First-principles data

We ran r2SCAN+rVV10 on WO2Br2 [Cc] and found that its electron effective mass is 0.62 m_0.
When BiCrSbO6 [P42nm] is calculated with r2SCAN+U, the energy separation to the next valence band of the same spin is 0.00 eV.
In the lab, FeSO4 (Cmcm) shows a Néel temperature of 21 K (CrVO4 type) and a Curie-Weiss temperature of -30.5 K (orthorhombic). When α-FeSO4 [Cmcm] is calculated with r2SCAN+U, the Neel temperature is 19 K, the molecular-field ordering temperature is 24 K, the Weiss temperature θW is -21 K, the spin-wave bandwidth is 4.7 meV, the maximum spin wave speed c_max is 1.8 km/s and the spin-wave velocity along the slowest direction is 0.61 km/s.
When Tm2CBrCl [P3m1] is calculated with r2SCAN+rVV10 (remark: 4f levels left out), the E above hull is 2 meV atom⁻¹ and the D_calc is 7.18 g/cc.
We ran r2SCAN+rVV10 on Rb3SmY2S6 [C2/m] and found that its dNN(Y–S) is 2.77 Å, its dNN(Sm–S) is 2.81 Å and its dNN(Rb–S) is 3.28 Å.
When Pt3FeCa2Ge4 [P-4m2] is calculated with DFT (r2SCAN), the ρλ figure of merit along the worst transport axis is 57.2 ×10⁻¹⁶ Ω m².
When CoTl3Br6 [Cmc2_1] is calculated with r2SCAN+U+rVV10, the band center ε_4p − EF of occupied Br states is -1.95 eV.
When SrFe2Al3 [Cmcm] is calculated with DFT (r2SCAN), the electronic density of states at the Fermi level N(EF) is 0.59 per eV per atom.
We ran DFT (r2SCAN) on RbC2N7O6 [P-1] and found that its average Bader volume of Rb is 27.9 Å3, its average Bader volume of C is 5.9 Å3, its average Bader volume of N is 10.5 Å3 and its average Bader volume of O is 16.6 Å3.
We ran DFT (r2SCAN) on BaP2F12 [P1] and found that its bandgap (r2SCAN, SOC not included) is 8.56 eV.
When Zr4AlC2Se [P-6m2] is calculated with DFT (r2SCAN), the imaginary part of the dielectric constant due to interband transitions at 3 eV is 11 and the imaginary part of the dielectric constant due to interband transitions at 5 eV is 9.9.
When UCe4O10 [I4/m] is calculated with r2SCAN+U, the ρλ figure of merit along the worst transport axis is 126 ×10⁻¹⁶ Ω m² and the transport spin polarisation is 100 %.